Computed values

DFT (PBEsol) run on Ba3O2Sn2Sr3 (R-3m) finished: C44 = 32.35 GPa, Poisson's ratio ν_H in the Hill approximation = 0.203, longitudinal wave velocity of the polycrystalline aggregate = 4.066 km/s, speed of sound (shear waves, polycrystal) = 2.483 km/s, elastic-constant Debye temperature T_D = 265.4 K
SevenNet-l3i5 (machine-learned potential) run on AuPd2Zn (P4/mmm) finished: C44 = 65.60 GPa, Poisson's ratio ν_H in the Hill approximation = 0.371, longitudinal wave velocity of the polycrystalline aggregate = 4.019 km/s, speed of sound (shear waves, polycrystal) = 1.822 km/s, elastic-constant Debye temperature T_D = 244.5 K
MACE-MPA-0 (machine-learned potential) run on MgCu2SnSe4 (P-42m) finished: C44 = 24.36 GPa, Poisson's ratio ν_H in the Hill approximation = 0.341
DFT (PBEsol) run on In3Ga2As2Sb3 (R3m) finished: C44 = 22.95 GPa, Poisson's ratio ν_H in the Hill approximation = 0.286, empirical-model Hv = 3.799 GPa, longitudinal wave velocity of the polycrystalline aggregate = 3.873 km/s, speed of sound (shear waves, polycrystal) = 2.119 km/s, elastic-constant Debye temperature T_D = 227.4 K
MEAM (force field) run on Cu4Pt3 (R3m) finished: C44 = 45.24 GPa, Poisson's ratio ν_H in the Hill approximation = 0.370, longitudinal wave velocity of the polycrystalline aggregate = 4.245 km/s, speed of sound (shear waves, polycrystal) = 1.928 km/s, elastic-constant Debye temperature T_D = 271.5 K
r2SCAN meta-GGA run on MnMoV2 (Fm-3m) finished: C44 = 76.31 GPa, Poisson's ratio ν_H in the Hill approximation = 0.316, longitudinal wave velocity of the polycrystalline aggregate = 6.861 km/s, speed of sound (shear waves, polycrystal) = 3.558 km/s, elastic-constant Debye temperature T_D = 504.1 K
PET-MAD-S 1.6 (machine-learned potential) run on Rh2Pd (I4/mmm) finished: C44 = 138.9 GPa, Poisson's ratio ν_H in the Hill approximation = 0.292, longitudinal wave velocity of the polycrystalline aggregate = 5.499 km/s, speed of sound (shear waves, polycrystal) = 2.982 km/s, elastic-constant Debye temperature T_D = 409.4 K
MACE-MPA-0 (machine-learned potential) run on Co7Cu3 (P-6m2) finished: C44 = 56.24 GPa, Poisson's ratio ν_H in the Hill approximation = 0.319
DFT (PBEsol) run on BiCsHIn (P3m1) finished: C44 = 12.59 GPa, Poisson's ratio ν_H in the Hill approximation = 0.267, longitudinal wave velocity of the polycrystalline aggregate = 2.455 km/s, speed of sound (shear waves, polycrystal) = 1.384 km/s, elastic-constant Debye temperature T_D = 144.0 K
PET-OMAD-S (machine-learned potential) run on IrRh2Zn3Zr3 (P-62m) finished: C44 = 67.17 GPa, Poisson's ratio ν_H in the Hill approximation = 0.358, longitudinal wave velocity of the polycrystalline aggregate = 4.648 km/s, speed of sound (shear waves, polycrystal) = 2.186 km/s, elastic-constant Debye temperature T_D = 288.8 K
PET-OMat-S (machine-learned potential) run on Nb8Ni (I4/mmm) finished: C44 = 30.85 GPa, ω_max(Γ) of the simulation cell = 219.6 cm⁻¹, Poisson's ratio ν_H in the Hill approximation = 0.400, longitudinal wave velocity of the polycrystalline aggregate = 5.225 km/s, speed of sound (shear waves, polycrystal) = 2.137 km/s, elastic-constant Debye temperature T_D = 277.1 K
MACE-MPA-0 (machine-learned potential) run on Cs3O4Ta (I-42m) finished: C44 = 7.31 GPa, Poisson's ratio ν_H in the Hill approximation = 0.384, longitudinal wave velocity of the polycrystalline aggregate = 2.654 km/s, speed of sound (shear waves, polycrystal) = 1.152 km/s, elastic-constant Debye temperature T_D = 127.5 K
SevenNet-0 (machine-learned potential) run on CaF6GaIn (P312) finished: C44 = 11.04 GPa, Poisson's ratio ν_H in the Hill approximation = 0.340
PET-OMat-S (machine-learned potential) run on AcCsTe2 (R-3m) finished: C44 = 13.89 GPa, Poisson's ratio ν_H in the Hill approximation = 0.256, longitudinal wave velocity of the polycrystalline aggregate = 2.677 km/s, speed of sound (shear waves, polycrystal) = 1.532 km/s, elastic-constant Debye temperature T_D = 140.5 K
PET-OMAD-S (machine-learned potential) run on Hf4PSi (P4/mcc) finished: C44 = 90.68 GPa, Poisson's ratio ν_H in the Hill approximation = 0.246, longitudinal wave velocity of the polycrystalline aggregate = 4.430 km/s, speed of sound (shear waves, polycrystal) = 2.571 km/s, elastic-constant Debye temperature T_D = 325.4 K
PET-OMat-S (machine-learned potential) run on CsRbH2Br4 (I422) finished: C44 = 4.22 GPa, ω_max(Γ) of the simulation cell = 902.5 cm⁻¹, Poisson's ratio ν_H in the Hill approximation = 0.286, longitudinal wave velocity of the polycrystalline aggregate = 2.214 km/s, speed of sound (shear waves, polycrystal) = 1.213 km/s, elastic-constant Debye temperature T_D = 123.1 K
MACE-MPA-0 (machine-learned potential) run on IrPt4Ni7 (P-3m1) finished: C44 = 87.73 GPa, Poisson's ratio ν_H in the Hill approximation = 0.315
PET-OMAD-S (machine-learned potential) run on AlCuGa4 (I4/mcm) finished: C44 = 14.45 GPa, Poisson's ratio ν_H in the Hill approximation = 0.353
SevenNet-0 (machine-learned potential) run on Cr5Mo4 (I4/mmm) finished: C44 = 14.58 GPa, Poisson's ratio ν_H in the Hill approximation = 0.448, longitudinal wave velocity of the polycrystalline aggregate = 5.585 km/s, speed of sound (shear waves, polycrystal) = 1.718 km/s, elastic-constant Debye temperature T_D = 243.7 K
MACE-MPA-0 (machine-learned potential) run on VIr8 (I4/mmm) finished: C44 = 239.3 GPa, Poisson's ratio ν_H in the Hill approximation = 0.274, longitudinal wave velocity of the polycrystalline aggregate = 5.740 km/s, speed of sound (shear waves, polycrystal) = 3.201 km/s, elastic-constant Debye temperature T_D = 437.1 K
MACE-MPA-0 (machine-learned potential) run on PtTa (P4/nmm) finished: C44 = 105.6 GPa, Poisson's ratio ν_H in the Hill approximation = 0.342
DFT (PBEsol) run on AgCu2Sn4 (R-3m) finished: C44 = 31.58 GPa, Poisson's ratio ν_H in the Hill approximation = 0.355, longitudinal wave velocity of the polycrystalline aggregate = 3.740 km/s, speed of sound (shear waves, polycrystal) = 1.772 km/s, elastic-constant Debye temperature T_D = 215.6 K
EAM (force field) run on AuCuPd4 (P4/mmm) finished: C44 = 65.59 GPa, Poisson's ratio ν_H in the Hill approximation = 0.387, longitudinal wave velocity of the polycrystalline aggregate = 4.212 km/s, speed of sound (shear waves, polycrystal) = 1.806 km/s, elastic-constant Debye temperature T_D = 248.0 K
SG4 run on CsO4Rb2Tc (I-42m) finished: C44 = 8.14 GPa, ω_max(Γ) of the simulation cell = 781.0 cm⁻¹, Poisson's ratio ν_H in the Hill approximation = 0.340, longitudinal wave velocity of the polycrystalline aggregate = 3.009 km/s, speed of sound (shear waves, polycrystal) = 1.482 km/s, elastic-constant Debye temperature T_D = 177.7 K
Stillinger-Weber (force field) run on Hg2S3TeZn2 (P3m1) finished: C44 = 22.02 GPa, Poisson's ratio ν_H in the Hill approximation = 0.365, longitudinal wave velocity of the polycrystalline aggregate = 4.286 km/s, speed of sound (shear waves, polycrystal) = 1.976 km/s, elastic-constant Debye temperature T_D = 229.2 K
MACE-MPA-0 (machine-learned potential) run on NiTiZr2 (P4mm) finished: C44 = 38.28 GPa, Poisson's ratio ν_H in the Hill approximation = 0.370, longitudinal wave velocity of the polycrystalline aggregate = 4.716 km/s, speed of sound (shear waves, polycrystal) = 2.141 km/s, elastic-constant Debye temperature T_D = 273.2 K
MACE-MPA-0 (machine-learned potential) run on Co3Pd2Pt (P3m1) finished: C44 = 74.79 GPa, Poisson's ratio ν_H in the Hill approximation = 0.311
PET-OMat-S (machine-learned potential) run on Al2Cu4Zn3 (P-3m1) finished: C44 = 26.11 GPa, Poisson's ratio ν_H in the Hill approximation = 0.392, longitudinal wave velocity of the polycrystalline aggregate = 4.574 km/s, speed of sound (shear waves, polycrystal) = 1.925 km/s, elastic-constant Debye temperature T_D = 274.3 K
PET-MAD-S 1.6 (machine-learned potential) run on AuRh2Y4 (R-3m) finished: C44 = 35.57 GPa, Poisson's ratio ν_H in the Hill approximation = 0.389, longitudinal wave velocity of the polycrystalline aggregate = 3.605 km/s, speed of sound (shear waves, polycrystal) = 1.535 km/s, elastic-constant Debye temperature T_D = 180.5 K
PET-MAD-S 1.6 (machine-learned potential) run on AsCu4 (I4/m) finished: C44 = 35.72 GPa, Poisson's ratio ν_H in the Hill approximation = 0.379, longitudinal wave velocity of the polycrystalline aggregate = 4.270 km/s, speed of sound (shear waves, polycrystal) = 1.888 km/s, elastic-constant Debye temperature T_D = 273.6 K
PET-OMat-S (machine-learned potential) run on CaPtZn2 (R3m) finished: C44 = 15.85 GPa, Poisson's ratio ν_H in the Hill approximation = 0.342, longitudinal wave velocity of the polycrystalline aggregate = 3.465 km/s, speed of sound (shear waves, polycrystal) = 1.698 km/s, elastic-constant Debye temperature T_D = 205.5 K
PET-OMat-S (machine-learned potential) run on FeMn4Ni4Pt (P4mm) (remark: doubtful: it relaxed to a cell whose proportions differ from the given one's by over 8%) finished: C44 = 103.8 GPa, Poisson's ratio ν_H in the Hill approximation = 0.384, longitudinal wave velocity of the polycrystalline aggregate = 4.683 km/s, speed of sound (shear waves, polycrystal) = 2.029 km/s, elastic-constant Debye temperature T_D = 292.7 K